crystal  symmetry  system  functional  remark  ²⁷Al principal hyperfine constant Aii (smallest in magnitude) [MHz]  intermediate-magnitude principal value of the ²⁷Al hyperfine tensor [MHz]  largest-magnitude principal value of the ²⁷Al hyperfine tensor [MHz]
alpha-aluminum(III) oxide  R-3c, no. 167  Zr substituting for Al next to Mg substituting for Al, charge -1, spin 1/2, about C1 symmetry, nucleus: Al with 6 O at 1.84 to 2.01 Å, 3.52 Å from the atom with the most spin  DFT-HSE06  the isotropic part lacks core polarization  22.5  22.8  26.7
wurtzite aluminium nitride  -  Sc substituting for Al next to S substituting for N, charge 0, spin 1/2, about Cs symmetry, nucleus: Al with 4 N at 1.84 to 1.91 Å, 3.1 Å from the atom with the most spin, mean of 2 alike  DFT-HSE06  the isotropic part lacks core polarization  -2.20  -2.30  4.01